Simulation summary

tetragonal Mg2Y3Sc (P4/mmm), -1.5% uniaxial strain along [100] by PET-OMAD-S (machine-learned potential) (remark: without LO-TO splitting) -> highest optical phonon frequency at Γ 219 cm^-1
triclinic GaB4As3PSb (P1), -0.8% uniaxial strain along [100] by DFT (r2SCAN) -> E(ε) − E(0) 0.619 meV per atom, uniaxial stress (+ tensile, − compressive) -1.588 GPa
orthorhombic Ti8PbGe3 (Imm2), at 5 GPa by DFT (r2SCAN) -> lowest zone-centre optic mode frequency (negative when imaginary) 99.76 cm^-1
Hg4Se3Te (R3m), +2.4% biaxial strain in the (11-20) plane by PET-MAD-S 1.6 (machine-learned potential) -> average volume per atom 31.9 A^3/atom
anticotunnite Li2O, +0.5% uniaxial strain along [010] by DFT (PBEsol) -> static dielectric constant 14.1; vs lab value: unstrained Li2O (Fm-3m): static permittivity 8.1 (single crystal, 298 K)
trigonal Mg3CdZn2S6 (P3m1) by PET-MAD-S 1.6+D3(BJ) (machine-learned potential) (remark: without LO-TO splitting) -> highest optical phonon frequency at Γ 417 cm^-1
MnInAl (P42/mmc) by hybrid DFT (HSE06) (remark: not the ground state) -> calculated Eg 0.00 eV
orthorhombic Ca2Mg2SnGe (Imma) by hybrid DFT (HSE06) -> E_f -0.58 eV per atom
LuPd2Ga2 (I4/mmm), on the lattice of LuPd2Si2 by MS2 -> electronic density of states near the Fermi level (within about 0.2 eV) 0.569 states/eV per atom
orthorhombic Rb2AuBi (Cmcm) by hybrid DFT (HSE06) -> E_f -0.46 eV per atom
monoclinic CsRbLi4I6 (C2/m) by DFT (r2SCAN) -> lowest zone-centre optic mode frequency (negative when imaginary) -80.02 cm^-1, mean high-frequency relative permittivity 3.152, mean long-wavelength refractive index 1.775
monoclinic Ba4Zn2Sb3P (Cm) by r2SCAN+rVV10 -> E_f -1.06 eV per atom
tetragonal CdAgPO4 (I-4) by hybrid DFT (HSE06) -> calculated Eg 3.05 eV
orthorhombic Na2SiS3 (Cmc21), on the lattice of Ag2SiS3 by SCAN0 -> calculated minimum direct band gap 5.223 eV
orthorhombic MgNiO2 (Pmmm) by DFT (r2SCAN) (remark: doubtful) -> mh* (harmonic average over directions) 1.526 m_0
orthorhombic ordered Sc0.75In0.25N (Cmmm), +1.5% biaxial strain in the (001) plane by PET-MAD-S 1.6 (machine-learned potential) -> E(ε) − E(0) 6.982 meV per atom, average in-plane stress (σxx + σyy)/2 (tensile > 0) 6.238 GPa
cubic Hf2RuCu (Fm-3m), +1.6% uniaxial strain along [110] by hybrid DFT (HSE06) (remark: without LO-TO splitting) -> highest optical phonon frequency at Γ 164 cm^-1
trigonal Zn2Hg4STe5 (P3m1) by DFT-LDA -> average volume per atom 30.1 A^3/atom
tetragonal Li2BaAsP (I4mm) by DFT (r2SCAN) -> average volume per atom 21.0 A^3/atom
hexagonal BBr3 (P63/m) by PBEsol+D3 -> lowest zone-centre optic mode frequency (negative when imaginary) 36.85 cm^-1
tetragonal Hg2SnSiAs4 (I-4), -1% biaxial strain in the (001) plane by SG4 -> E(ε) − E(0) 1.177 meV per atom, average in-plane stress (σxx + σyy)/2 (tensile > 0) -0.705 GPa
rhombohedral ScCuOS (R-3m) by evGW0@r2SCAN -> calculated minimum direct band gap 2.603 eV
tetragonal TlCu4S3 (P4/mmm) by DFT (PBEsol) -> lowest zone-centre optic mode frequency (negative when imaginary) 31.95 cm^-1
Ga5N4P (Imm2) by DFT (PBEsol) -> E_f -0.42 eV per atom